Ti$_{3}$AlC(001)/a-HfO$_{2}$/Ti$_{3}$AlC(001) stack with an interstitial F, 1.7 Å from the electrode's outer plane at interface 1, 7.2×10¹³ per cm² by PBEsol (remark: one site in one model) => defect-to-electrode electron transfer (Bader charge analysis) -0.29, Bader charge of the F atom -0.80 e